DFT results

La3RuSn (Fmmm), on the lattice of La3RuGa; r2SCAN meta-GGA; density of states within about 0.2 eV of the Fermi level 0.893 states/eV per atom